Calculated properties

DFT (r2SCAN) predicts that orthorhombic La$_3$NiPd$_3$ (space group Imm2) has an unscreened plasma energy of the conduction electrons of 3.05 eV, a lowest of the three principal unscreened plasma energies of 2.44 eV, an energy of the lowest-lying plasmon of 10.64 eV, a plasmonic figure of merit −ε′/ε″ at 633 nm of 0.06, a solar absorptance of an opaque sample of 45 % and a luminous transmittance T$_{lum}$ for a 10 nm thin film of 28 %.
DFT (r2SCAN) predicts that monoclinic Mg$_8$InGa$_2$ (space group C2/m) has an unscreened plasma energy of the conduction electrons of 5.58 eV, a lowest of the three principal unscreened plasma energies of 5.38 eV, an energy of the lowest-lying plasmon of 11.92 eV, a plasmonic figure of merit −ε′/ε″ at 633 nm of 0.68, a solar absorptance of an opaque sample of 24 % and a luminous transmittance T$_{lum}$ for a 10 nm thin film of 11 %.
DFT (r2SCAN) predicts that LaIrIn (space group Pnma) has an unscreened plasma energy of the conduction electrons of 3.47 eV, a lowest of the three principal unscreened plasma energies of 2.21 eV, an energy of the lowest-lying plasmon of 12.96 eV, a solar absorptance of an opaque sample of 44 %, a luminous transmittance T$_{lum}$ for a 10 nm thin film of 23 % and a hyperbolic window width of 0.00 eV.
DFT (r2SCAN) predicts that cubic RhGaSb (space group F$\bar{4}$3m) has an unscreened plasma energy of the conduction electrons of 6.13 eV, an energy of the lowest-lying plasmon of 17.10 eV, a plasmonic figure of merit −ε′/ε″ at 633 nm of 0.03, a solar absorptance of an opaque sample of 39 %, a luminous transmittance T$_{lum}$ for a 10 nm thin film of 29 % and an average interband contribution to Im(ε) in the 800–2500 nm range of 19.
DFT (r2SCAN) predicts that Ba6SrMg5 (space group Immm) has an unscreened plasma energy of the conduction electrons of 2.01 eV, a lowest of the three principal unscreened plasma energies of 1.69 eV, an energy of the lowest-lying plasmon of 8.02 eV, a plasmonic figure of merit −ε′/ε″ at 633 nm of 0.44, a solar absorptance of an opaque sample of 41 % and a luminous transmittance T$_{lum}$ for a 10 nm thin film of 45 %.
DFT (r2SCAN) predicts that cubic NiPdCuZn (space group F$\bar{4}$3m) has an unscreened plasma energy of the conduction electrons of 5.40 eV, an energy of the lowest-lying plasmon of 12.44 eV, a plasmonic figure of merit −ε′/ε″ at 633 nm of 0.40, a solar absorptance of an opaque sample of 36 %, a luminous transmittance T$_{lum}$ for a 10 nm thin film of 24 % and an average interband contribution to Im(ε) in the 800–2500 nm range of 33.
DFT (r2SCAN) gives orthorhombic Rh$_5$Zn$_6$ (space group Immm) an unscreened plasma energy of the conduction electrons of 5.03 eV, a lowest of the three principal unscreened plasma energies of 4.39 eV, an energy of the lowest-lying plasmon of 12.92 eV, a plasmonic figure of merit −ε′/ε″ at 633 nm of 0.35, a solar absorptance of an opaque sample of 36 % and a luminous transmittance T$_{lum}$ for a 10 nm thin film of 29 %.
r2SCAN+rVV10 gives Sr3BiSe4 (space group I4/mmm) an unscreened plasma energy of the conduction electrons of 4.13 eV, a lowest of the three principal unscreened plasma energies of 0.14 eV, an energy of the lowest-lying plasmon of 2.15 eV, a transparency bandwidth above the plasmon resonance of 0.74 eV, a solar absorptance of an opaque sample of 49 % and a luminous transmittance T$_{lum}$ for a 10 nm thin film of 96 %.
DFT (r2SCAN) gives orthorhombic Mg$_6$Rh$_5$Ag (space group Cmmm) an unscreened plasma energy of the conduction electrons of 5.20 eV, a lowest of the three principal unscreened plasma energies of 4.76 eV, an energy of the lowest-lying plasmon of 14.84 eV, a plasmonic figure of merit −ε′/ε″ at 633 nm of 0.49, a solar absorptance of an opaque sample of 35 % and a luminous transmittance T$_{lum}$ for a 10 nm thin film of 30 %.
DFT (r2SCAN) predicts that rhombohedral Ti$_2$NbMo$_2$ (space group R$\bar{3}$m) has an unscreened plasma energy of the conduction electrons of 4.08 eV, a lowest of the three principal unscreened plasma energies of 3.97 eV, an energy of the lowest-lying plasmon of 10.59 eV, a plasmonic figure of merit −ε′/ε″ at 633 nm of 0.05, a solar absorptance of an opaque sample of 36 % and a luminous transmittance T$_{lum}$ for a 10 nm thin film of 18 %.
DFT (r2SCAN) predicts that tetragonal Ca$_2$Ir$_3$PdAs$_4$ (space group P$\bar{4}$m2) has an unscreened plasma energy of the conduction electrons of 3.92 eV, a lowest of the three principal unscreened plasma energies of 2.23 eV, an energy of the lowest-lying plasmon of 18.33 eV, a plasmonic figure of merit −ε′/ε″ at 633 nm of 0.52, a solar absorptance of an opaque sample of 43 % and a luminous transmittance T$_{lum}$ for a 10 nm thin film of 45 %.
DFT (r2SCAN) predicts that orthorhombic SrAgZn (space group Imm2) has an unscreened plasma energy of the conduction electrons of 4.31 eV, a lowest of the three principal unscreened plasma energies of 3.01 eV, an energy of the lowest-lying plasmon of 8.99 eV, a plasmonic figure of merit −ε′/ε″ at 633 nm of 0.54, a solar absorptance of an opaque sample of 31 % and a luminous transmittance T$_{lum}$ for a 10 nm thin film of 28 %.
DFT (r2SCAN) predicts that Ca3Pd3Zn2 (space group Cmcm) has an unscreened plasma energy of the conduction electrons of 3.89 eV, a lowest of the three principal unscreened plasma energies of 3.02 eV, an energy of the lowest-lying plasmon of 6.98 eV, a plasmonic figure of merit −ε′/ε″ at 633 nm of 0.80, a solar absorptance of an opaque sample of 35 % and a luminous transmittance T$_{lum}$ for a 10 nm thin film of 39 %.
DFT (r2SCAN) gives tetragonal V$_2$RhGa (space group I4/mmm) an unscreened plasma energy of the conduction electrons of 3.01 eV, a lowest of the three principal unscreened plasma energies of 1.50 eV, an energy of the lowest-lying plasmon of 17.20 eV, a solar absorptance of an opaque sample of 39 %, a luminous transmittance T$_{lum}$ for a 10 nm thin film of 14 % and a hyperbolic window width of 0.00 eV.
DFT (r2SCAN) predicts that monoclinic Au$_2$Ga (space group P2$_1$/m) has an unscreened plasma energy of the conduction electrons of 6.85 eV, a lowest of the three principal unscreened plasma energies of 6.56 eV, a plasmonic figure of merit −ε′/ε″ at 633 nm of 0.53, a solar absorptance of an opaque sample of 27 %, a luminous transmittance T$_{lum}$ for a 10 nm thin film of 22 % and a hyperbolic window width of 0.00 eV.
DFT (r2SCAN) gives orthorhombic ordered SrSn$_{0.5}$Si$_{0.5}$ (space group Amm2) an unscreened plasma energy of the conduction electrons of 2.38 eV, a lowest of the three principal unscreened plasma energies of 1.58 eV, an energy of the lowest-lying plasmon of 11.64 eV, a solar absorptance of an opaque sample of 62 %, a luminous transmittance T$_{lum}$ for a 10 nm thin film of 27 % and a hyperbolic window width of 0.00 eV.